Simulation summary

* 2H-MoTe2:Br (P63/mmc, [Br] = 2.6×10²⁰ cm⁻³, 1% of Te sites), bulk layered crystal, periodic array of neutral dopants, at the undoped r2SCAN+rVV10 lattice, site symmetry m: r2SCAN+rVV10 (remark: not checked against measurements; another form is close in energy, and other methods may prefer it) mean NN distance dNN of Br 2.657 Å, d_min(Br–NN) 2.627 Å, maximum nearest-neighbor (NN) distance d_max of Br 2.672 Å, Br off-center displacement 0.16 Å, spin magnetic moment per dopant atom 1 μ_B, average bond length of the replaced host atom before doping 2.722 Å